compound	symmetry	case	theory	remark	result
rhombohedral PtNi3	R-3m, no. 166	ferromagnetic order	PBE	-	mean density of states in a window of roughly ±0.4 eV centred on E_F 1.439 states/eV per atom; spin polarization ratio near the Fermi energy -63.44 %; largest atomic spin magnetic moment 0.765 μ_B
tetragonal Nb3GeO8	P4/mmm, no. 123	-	r2SCAN	doubtful	mean density of states in a window of roughly ±0.4 eV centred on E_F 0.383 states/eV per atom
hexagonal Co7Si4	P-6m2, no. 187	-	PW91	-	mean density of states in a window of roughly ±0.4 eV centred on E_F 1.029 states/eV per atom; spin polarization ratio near the Fermi energy -21.05 %; largest atomic spin magnetic moment 0.907 μ_B
orthorhombic Ta2Mo2GeSi7	Imm2, no. 44	-	PBE	-	mean density of states in a window of roughly ±0.4 eV centred on E_F 0.295 states/eV per atom
tetragonal MoWFe2Ga4Ge4	I-42m, no. 121	-	r2SCAN	-	mean density of states in a window of roughly ±0.4 eV centred on E_F 0.343 states/eV per atom; spin polarization ratio near the Fermi energy -36.76 %; largest atomic spin magnetic moment 2.199 μ_B
orthorhombic RhCo11	Pmm2, no. 25	P = 15 GPa	PBEsol	-	mean density of states in a window of roughly ±0.4 eV centred on E_F 1.107 states/eV per atom; spin polarization ratio near the Fermi energy -18.23 %; largest atomic spin magnetic moment 1.593 μ_B
hexagonal Ti3CrMo2N6	P-6, no. 174	-0.75% isotropic strain within the (0001) plane	PBEsol	-	mean density of states in a window of roughly ±0.4 eV centred on E_F 0.300 states/eV per atom; spin polarization ratio near the Fermi energy 15.44 %; largest atomic spin magnetic moment 0.373 μ_B; E(ε) − E(0) 2.359 meV atom⁻¹; avg. in-plane stress (+ = tension) -4.822 GPa
monoclinic Ti4S4SeTe3	Pm, no. 6	lattice parameters set to Mo4S4SeTe3 values	PBE	-	mean density of states in a window of roughly ±0.4 eV centred on E_F 0.556 states/eV per atom
orthorhombic NbW2MoS8	Pmm2, no. 25	+3% isotropic strain within the (010) plane	LDA	-	mean density of states in a window of roughly ±0.4 eV centred on E_F 0.227 states/eV per atom; E(ε) − E(0) 26.77 meV atom⁻¹; avg. in-plane stress (+ = tension) 7.938 GPa
trigonal WMoAl10	P312, no. 149	+3.38% shear deformation between [11-20] and [1-100]	PBE+rVV10L	-	mean density of states in a window of roughly ±0.4 eV centred on E_F 0.188 states/eV per atom
Ta3CN2	Amm2	-	PBEsol	-	mean density of states in a window of roughly ±0.4 eV centred on E_F 0.229 states/eV per atom
tetragonal Cu15Al4	P4/mmm, no. 123	+4.5% biaxial strain in (001), no Poisson relaxation	LDA	-	mean density of states in a window of roughly ±0.4 eV centred on E_F 0.316 states/eV per atom; E(ε) − E(0) 45.47 meV atom⁻¹; avg. in-plane stress (+ = tension) 12.15 GPa
orthorhombic Mg2CdAsP	Pmm2, no. 25	uniaxially strained by -3.6% along [010]	PBE	doubtful: the average over energy may be far from the value at the Fermi level itself, and can even change the other way	mean density of states in a window of roughly ±0.4 eV centred on E_F 0.144 states/eV per atom
orthorhombic TiRuNi2Si8	Cmmm, no. 65	-	PBEsol	-	mean density of states in a window of roughly ±0.4 eV centred on E_F 0.322 states/eV per atom
tetragonal SnZnSe2	P4mm, no. 99	P = 2 GPa	PBE+D3(BJ)	-	mean density of states in a window of roughly ±0.4 eV centred on E_F 0.273 states/eV per atom
monoclinic Hf2NbTi3C6	C2/m, no. 12	-2.4% isotropic strain within the (001) plane	r2SCAN	-	mean density of states in a window of roughly ±0.4 eV centred on E_F 0.182 states/eV per atom; E(ε) − E(0) 26.11 meV atom⁻¹; avg. in-plane stress (+ = tension) -16.42 GPa
monoclinic HfMo2N3	C2/m, no. 12	+2.4% isotropic strain within the (010) plane	PBE	-	mean density of states in a window of roughly ±0.4 eV centred on E_F 0.374 states/eV per atom
cobalt pentlandite (Co9S8)	-	+2.25% biaxial strain in (001), no Poisson relaxation	PBE	-	mean density of states in a window of roughly ±0.4 eV centred on E_F 0.518 states/eV per atom; avg. in-plane stress (+ = tension) 5.894 GPa
monoclinic Sn2Ge3Si3	Cm, no. 8	uniaxially strained by -1.2% along [100]	LDA	-	mean density of states in a window of roughly ±0.4 eV centred on E_F 0.058 states/eV per atom
simple cubic bismuth	-	-	PBE+D4	doubtful	mean density of states in a window of roughly ±0.4 eV centred on E_F 0.600 states/eV per atom; relative total energy (Cmce phase taken as zero) 16.83 meV atom⁻¹
Ta7NbC2N2	Pm	-3.6% biaxial strain in the (010) plane	PBEsol	-	mean density of states in a window of roughly ±0.4 eV centred on E_F 0.345 states/eV per atom; E(ε) − E(0) 64.02 meV atom⁻¹; avg. in-plane stress (+ = tension) -22.51 GPa
tetragonal SrHf2W2S6	P4/mmm, no. 123	-	revPBE	-	mean density of states in a window of roughly ±0.4 eV centred on E_F 0.289 states/eV per atom
trigonal TaNbSi2C4	P3m1, no. 156	20% unlike-species pairs, P3m1 ordering	PBEsol	-	mean density of states in a window of roughly ±0.4 eV centred on E_F 0.299 states/eV per atom; energy difference ΔE with respect to the P3m1 arrangement having 40% dissimilar-atom pairs -90.83 meV atom⁻¹
monoclinic ZrTi6N7	C2/m, no. 12	+1.6% biaxial strain in (001), no Poisson relaxation	r2SCAN	-	mean density of states in a window of roughly ±0.4 eV centred on E_F 0.424 states/eV per atom; E(ε) − E(0) 9.878 meV atom⁻¹; avg. in-plane stress (+ = tension) 10.02 GPa